Computed values

r2SCAN molecular dynamics predicts that the recoil ejection of SiCl from the surface of Cl/Si(100) at a coverage of 3.4 nm⁻² (substrate initially bare with p(2×2) buckled dimers) (9.252 eV of recoil energy imparted along the outward normal to the entire SiCl moiety, attached via 3 Si–Si bonds with its Si lying 1.94 Å beneath the topmost atom, 1.18 nm² simulation cell, 0 K, single run) has a maximum retarding force on the recoiling SiCl fragment of 4.61 eV/Å, an upward displacement of the SiCl at maximum restoring force of 1.09 Å, a polar emission angle of SiCl on clearing the surface of 23 deg, an E∥ of SiCl as it clears the surface of 0.11 eV, an internal kinetic energy of SiCl at the moment of escape of 0.54 eV and a slab KE as the SiCl fragment clears the surface of 0.98 eV.